First-principles data

Formula; Symmetry; Method; Re(ε) at 633 nm; Imaginary permittivity ε″ at 633 nm
Sc4C2BiSb; P-6m2; r²SCAN; 3.7; 13
Nb₄SiC₃ MAX phase; -; r²SCAN; 0.05; 25
TaSe5; Cmcm; r2SCAN+rVV10; 0.51; 6.6
Sr₂Pd₆GeBi; C2/m; r²SCAN; 0.92; 16